r2SCAN+rVV10 run on Te4O9 (R-3), Ir(Te) center (6-fold site), 1 in 16 finished: net spin magnetic moment per cell = 3 μB
HISS run on MgLa2HfO6 (R-3), (11-20) facet, 5.7 Å film finished: electron affinity (EA) = 1.44 eV